Calculated properties

formula; space group; case; method; surface energy [J/m2]
BaHfS3; Pnma; (001) surface; r2SCAN+rVV10; 0.80